bare silicon (001) wafer surface, 2×1 reconstructed, reaction SiH2Cl2(g) → SiHCl2* + H* (dissociative adsorption) at neighbouring atoms of two dimers in one row (bare Si and bare Si), 2.36 nm² simulation cell
functional: r2SCAN+rVV10
remark: the path was followed in a higher electronic state
ZPE correction to the reaction energy, separated reactants → product: 0.02 eV